Simulation summary

Q: What does MACE-MPA-0 (machine-learned potential) give for ordered Ni$_2$Ti$_{0.5}$Zr$_{0.5}$Si$_2$ in No. 65?
A: The Hill-averaged shear modulus G$_H$ is 83.75 GPa, the Hill Young's modulus E$_H$ is 215.9 GPa, the Poisson's ratio (Voigt–Reuss–Hill average) is 0.289, the longitudinal sound speed in the polycrystalline material is 6.851 km/s, the S-wave velocity of the polycrystalline material is 3.732 km/s and the θ$_D$^el is 521.4 K.

Task: estimate the PET-MAD-S 1.6 (machine-learned potential) result for ordered CdS$_{0.25}$Se$_{0.5}$Te$_{0.25}$ in No. 8.
Answer: Hill-averaged shear modulus G$_H$ 14.48 GPa, Hill Young's modulus E$_H$ 39.40 GPa, Poisson's ratio (Voigt–Reuss–Hill average) 0.360, longitudinal sound speed in the polycrystalline material 3.499 km/s, S-wave velocity of the polycrystalline material 1.635 km/s and θ$_D$^el 177.6 K

Q: What does LDA give for CuPt-ordered InP$_{0.5}$As$_{0.5}$?
A: The Hill-averaged shear modulus G$_H$ is 30.54 GPa, the Hill Young's modulus E$_H$ is 79.05 GPa, the second-order elastic constant C$_{11}$ is 111.4 GPa, the second-order elastic constant C$_{12}$ is 44.17 GPa, the second-order elastic constant C$_{13}$ is 36.51 GPa and the second-order elastic constant C$_{33}$ is 118.7 GPa.

Q: What does MACE-MPA-0 (machine-learned potential) give for Cu$_5$NiSn$_2$ in No. 25?
A: The Hill-averaged shear modulus G$_H$ is 39.52 GPa and the Hill Young's modulus E$_H$ is 106.6 GPa.

Q: What does PBE+D3(BJ) give for diphosphorus trisulfide in No. 12 (remark: doubtful)?
A: The Hill-averaged shear modulus G$_H$ is 25.71 GPa, the Hill Young's modulus E$_H$ is 59.25 GPa and the Poisson's ratio (Voigt–Reuss–Hill average) is 0.152.

Task: estimate the GFN1-xTB (tight binding) result for CuAu-ordered Ga$_{0.5}$In$_{0.5}$P in No. 115.
Answer: Hill-averaged shear modulus G$_H$ 33.34 GPa, Hill Young's modulus E$_H$ 86.66 GPa, second-order elastic constant C$_{11}$ 123.5 GPa, second-order elastic constant C$_{12}$ 35.22 GPa, second-order elastic constant C$_{13}$ 56.94 GPa and second-order elastic constant C$_{33}$ 102.7 GPa

Q: What does MACE-MPA-0 (machine-learned potential) give for ordered TaMo$_{0.5}$W$_{0.5}$Si$_4$ in No. 21?
A: The Hill-averaged shear modulus G$_H$ is 157.5 GPa, the Hill Young's modulus E$_H$ is 391.3 GPa, the Poisson's ratio (Voigt–Reuss–Hill average) is 0.243, the longitudinal sound speed in the polycrystalline material is 7.322 km/s, the S-wave velocity of the polycrystalline material is 4.269 km/s and the θ$_D$^el is 586.7 K.

Task: estimate the PET-MAD-S 1.6 (machine-learned potential) result for CdPd2 in Fd-3m.
Answer: Hill-averaged shear modulus G$_H$ 27.34 GPa, Hill Young's modulus E$_H$ 76.26 GPa, second-order elastic constant C$_{11}$ 138.9 GPa, second-order elastic constant C$_{12}$ 112.0 GPa, second-order elastic constant C$_{44}$ 43.87 GPa and Poisson's ratio (Voigt–Reuss–Hill average) 0.395